With DFT (PBEsol), we obtain for HfZrTiN (space group Cm, #8) (1 + 1 superlattice) a density of states within about 0.4 eV of the Fermi level of 0.740 states/eV per atom.
With DFT (PBEsol), we obtain for Pd2Pt2CoNi (space group P4mm) (1 + 1 superlattice) a density of states within about 0.4 eV of the Fermi level of 1.231 states/eV per atom, a spin polarisation near the Fermi level of -45.48 % and a largest spin moment on one atom of 2.063 μB.
Calculations on Co₂V₂Se₃S₃ (space group P1̄, #2) (2 + 2 superlattice) with DFT (PBEsol) yield a density of states within about 0.4 eV of the Fermi level of 0.600 states/eV per atom.
Calculations on Y₄AgAuMg₂ (space group P4/mmm, #123) (1 + 1 superlattice) with HSE06 hybrid DFT yield a density of states within about 0.4 eV of the Fermi level of 0.610 states/eV per atom.
With AM05, we obtain for CoNiIr₄Si₄ (space group P3̄m1, #164) (1 + 1 superlattice) a density of states within about 0.4 eV of the Fermi level of 0.365 states/eV per atom.
Calculations on PdAuSn₈ (space group P2/c, #13) (2 + 2 superlattice) with mBEEF yield a density of states within about 0.4 eV of the Fermi level of 0.389 states/eV per atom.
With r²SCAN+SOC, we obtain for Ta₅Cu (space group P4/mmm, #123) a density of states within about 0.4 eV of the Fermi level of 1.007 states/eV per atom.
Calculations on FePtMn₂Ni₄ (space group Amm2, #38) with DFT (PBEsol) yield a density of states within about 0.4 eV of the Fermi level of 1.175 states/eV per atom, a spin polarisation near the Fermi level of -3.71 % and a largest spin moment on one atom of 3.135 μB.
Calculations on TaWAs₂ (space group P2₁/c, #14) (2 + 2 superlattice) with r2SCAN meta-GGA yield a density of states within about 0.4 eV of the Fermi level of 0.385 states/eV per atom.
With AM05, we obtain for MoCo₄Pt (space group F4̄3m, #216) (remark: doubtful) a density of states within about 0.4 eV of the Fermi level of 1.502 states/eV per atom, a spin polarisation near the Fermi level of -47.41 % and a largest spin moment on one atom of 1.208 μB.
With rSCAN, we obtain for Nb4P2BN (space group P-6m2) (2 + 2 superlattice) a density of states within about 0.4 eV of the Fermi level of 0.370 states/eV per atom.
Calculations on Co₆AlGa (space group P4/mmm, #123) (1 + 1 superlattice) with r2SCAN meta-GGA yield a density of states within about 0.4 eV of the Fermi level of 0.652 states/eV per atom, a spin polarisation near the Fermi level of -50.64 % and a largest spin moment on one atom of 1.765 μB.
With optPBE-vdW, we obtain for MoWCr₄ (space group F4̄3m, #216) (1 + 1 superlattice) a density of states within about 0.4 eV of the Fermi level of 1.366 states/eV per atom.
Calculations on Zr₃Ru₂Ir (space group P4/mmm, #123) with v2-sregTM yield a density of states within about 0.4 eV of the Fermi level of 0.610 states/eV per atom.
With OFR2, we obtain for LaPd₂SbAs (space group P4/nmm, #129) a density of states within about 0.4 eV of the Fermi level of 0.382 states/eV per atom.
Calculations on Mn₂FeGa (space group P4/mmm, #123) with r²SCAN+SOC yield a density of states within about 0.4 eV of the Fermi level of 0.686 states/eV per atom, a largest spin moment on one atom of 2.806 μB and a largest orbital moment on one atom, in size of 0.028 μB.